Simulation summary

DFT (r2SCAN) predicts that Fe1 Ga1 Mn2 N1 (P4/mmm) has a lattice constant a of 4.028 Å, a cell length c of 3.738 Å, a density ρ of 6.831 g/cm³ and an average distance from each atom to its closest neighbor of 2.103 Å.
DFT (r2SCAN) gives Ca2RhO4 (I4/mmm) a formation energy of -2.2 eV atom⁻¹.